formula; symmetry; case; method; remark; result
rock-salt YSb; Fm-3m; Hf_Y defect, 1/16 substitution; PBEsol; -; density of states within about 0.4 eV of the Fermi energy 0.192 states/eV per atom
rhombohedral Hf5Zr2N7; R-3m; -; r2SCAN; -; density of states within about 0.4 eV of the Fermi energy 0.293 states/eV per atom
nisbite (NiSb2); -; neutral Vac_Ni defect, periodic cell with 24 atoms; SCAN; -; density of states within about 0.4 eV of the Fermi energy 0.439 states/eV per atom
monoclinic Ta3Nb4VN8; Cm; neutral vanadium-on-niobium antisite defect (site 4 of 4), periodic cell with 32 atoms; PBE; -; density of states within about 0.4 eV of the Fermi energy 0.130 states/eV per atom
orthorhombic Fe7Co5NiPt; Amm2; -; optB88-vdW; -; "density of states within about 0.4 eV of the Fermi energy 0.946 states/eV per atom; spin polarization around the Fermi energy -63.35 %; largest single-site spin moment (m_max) 2.773 μB"
CuPt-ordered In0.5Ga0.5Sb; -; As_Sb defect (next to 3 Ga and 1 In), 1/14 substitution; PBE; -; density of states within about 0.4 eV of the Fermi energy 0.045 states/eV per atom
trigonal ordered HfS0.5Se0.75Te0.75; P3m1; neutral Vac_Se defect (site 2 of 3), periodic cell with 36 atoms; optB88-vdW; -; density of states within about 0.4 eV of the Fermi energy 0.290 states/eV per atom
monoclinic ordered W0.5Mo0.5Si2; P2_1/m; Bi_Si defect (next to 3 Mo, 5 Si and 2 W), 12.5% Bi substitution; r2SCAN; -; density of states within about 0.4 eV of the Fermi energy 0.225 states/eV per atom
rhombohedral Al4Zr2C5; R-3m; -; LAK; -; density of states within about 0.4 eV of the Fermi energy 0.144 states/eV per atom
cubic Laves phase HfV2; -; Sc_Hf defect, 1/8 substitution; PBEsol; doubtful; density of states within about 0.4 eV of the Fermi energy 1.804 states/eV per atom
orthorhombic NbWMo2; Cmm2; neutral Vac_Mo defect (14-fold site), periodic cell with 36 atoms; r2SCAN; -; density of states within about 0.4 eV of the Fermi energy 0.604 states/eV per atom
GaFe3O6; R3; -; PBE; -; "density of states within about 0.4 eV of the Fermi energy 0.600 states/eV per atom; spin polarization around the Fermi energy -68.35 %; largest single-site spin moment (m_max) 3.750 μB"
tetragonal Ta2NbC2Si; I4mm; Hf_Nb defect, 1/5 substitution; r2SCAN; -; density of states within about 0.4 eV of the Fermi energy 0.283 states/eV per atom
tetragonal ordered Sn0.5Ge0.5; I-4m2; As_Ge defect, 25% As-doped, under +1.5% (001) epitaxial strain; PBE; -; density of states within about 0.4 eV of the Fermi energy 0.321 states/eV per atom
TiFe; Pm-3m; -; r2SCAN; -; density of states within about 0.4 eV of the Fermi energy 0.258 states/eV per atom
tetragonal HfVSi; P4/nmm; -; SCAN; -; density of states within about 0.4 eV of the Fermi energy 0.455 states/eV per atom
IrPt2Ni5Si4; P3m1; Ag substituting for Ni (next to 4 Ni, 3 Pt and 3 Si), 20% Ag; AM05; -; density of states within about 0.4 eV of the Fermi energy 0.396 states/eV per atom
trigonal Ag3LiCd2; P-3m1; -; MS2; -; density of states within about 0.4 eV of the Fermi energy 0.280 states/eV per atom
FeNiB2; Pmn21; -; PBE; -; density of states within about 0.4 eV of the Fermi energy 0.488 states/eV per atom
tetragonal WMoN; I4_1md; -; r2SCAN+SOC; -; density of states within about 0.4 eV of the Fermi energy 0.577 states/eV per atom
hexagonal Mg17La2; P6_3/mmc; -; PW91; -; density of states within about 0.4 eV of the Fermi energy 0.456 states/eV per atom
Sr2TiRuO6; P4/mmm; -; PBEsol; -; "density of states within about 0.4 eV of the Fermi energy 0.354 states/eV per atom; spin polarization around the Fermi energy -1.46 %; largest single-site spin moment (m_max) 0.075 μB"
ScNbSi2; Pmc21; neutral Si interstitial, 32-atom cell; r2SCAN; -; density of states within about 0.4 eV of the Fermi energy 0.352 states/eV per atom
fluorite-type TiH2; -; -; revTPSS; -; density of states within about 0.4 eV of the Fermi energy 0.466 states/eV per atom
orthorhombic Ta3Ge2Si4; C222; -; rSCAN; -; density of states within about 0.4 eV of the Fermi energy 0.287 states/eV per atom
hexagonal Mg2Sc; P6_3/mmc; -; TPSS; -; density of states within about 0.4 eV of the Fermi energy 1.047 states/eV per atom
Nb4CN; P21/m; -; rVV10; -; density of states within about 0.4 eV of the Fermi energy 0.442 states/eV per atom
tetragonal CaMnSi; P4/nmm; neutral Vac_Ca defect, periodic cell with 24 atoms; r2SCAN+rVV10; -; "density of states within about 0.4 eV of the Fermi energy 0.654 states/eV per atom; spin polarization around the Fermi energy -19.77 %; total spin moment per cell 21.42 μB; largest single-site spin moment (m_max) 2.769 μB"
ZrCu5; F-43m; neutral Zr vacancy, 24-atom cell; PBE; -; density of states within about 0.4 eV of the Fermi energy 0.458 states/eV per atom
hexagonal AgIn; P-6m2; -; LAK; -; density of states within about 0.4 eV of the Fermi energy 0.304 states/eV per atom
monoclinic Si2CGe; Pm; neutral Vac_C defect (site 2 of 3), periodic cell with 24 atoms; GFN1-xTB (tight binding); -; density of states within about 0.4 eV of the Fermi energy 0.189 states/eV per atom
NaCl-type HfC; -; neutral B_i defect, periodic cell with 32 atoms; r2SCAN; -; density of states within about 0.4 eV of the Fermi energy 0.166 states/eV per atom